DFT results

Ni3Pd3Co2 in Pmmm, orthorhombic
functional: r2SCAN meta-GGA
mean atomic volume: 12.5 Å3/atom